| Compound | Symmetry | lab value | Method | Least direct gap by QSGW with the vertex [eV] |
|---|---|---|---|---|
| rock-salt AgCl | Fm-3m | smallest direct gap = 5.15 eV (single crystal, direct transition at zone centre) | QSGW with the vertex | 5.08 |